Formula, System, Theory, Remark, Mean O-Si ICOHP (added O bonded to 2 Si) [eV], Mean O-Si bond order ICOBI (added O bonded to 2 Si)
"rearranged form of bare β-Si3N4(0001), after replacing 2 N by 3 O at 5.3 places per nm²", 1.50 nm² cell, r2SCAN+rVV10, "a rebuilt layer, which a real surface needn't reach; from a provisional projection; the slab may be too thin", -8.80, 0.75